L12 VPt3 by WC -> magnetic moment 0.3 μB per atom [experimental value: saturation moment per atom = 0.0253 μB (Cu3Au type, atomically ordered)]